At the DFT (PBEsol) level, CaSF (C2/m) shows a lowest optical phonon frequency at Γ (imaginary shown as negative) of 98.05 cm⁻¹, an average high-frequency dielectric constant of 3.697 and a direction-averaged n(0) of 1.923.

According to DFT (PBEsol), MoCr<sub>4</sub>In (F-43m) has a VRH Poisson's ratio of 0.313, a speed of sound (longitudinal, polycrystalline) of 6.452 km s⁻¹, a speed of sound (shear waves, polycrystal) of 3.365 km s⁻¹ and a Debye characteristic temperature from elastic data of 474.5 K.